Calculated properties

When Sc$_{2}$AlN$_{3}$ (P$\bar{3}$m1) (P3m1 order with 17% unlike pairs) is calculated with rev-vdW-DF2 (remark: doubtful: it includes the strain energy of another functional's geometry), the E − E(P$\bar{3}$m1 order, 33% unlike pairs) is 2.926 meV/atom.